Compound; Space group; Functional; Hyperbolic window width ΔE [eV]; Chroma √(a*² + b*²); CIELAB lightness; CIELAB a*; CIELAB b*; Lowest principal plasma energy [eV]
orthorhombic K4AuO; Cmcm, #63; r²SCAN; 0.00; 14; 35; 10; 10; 0.88
4H-BaRuO3; P63/mmc; r²SCAN; 0.27; 14; 40; 7; -12; 0.96